Calculated properties

According to r²SCAN, In5P2AsNSb in Cm has a formation energy of -0.18 eV/atom.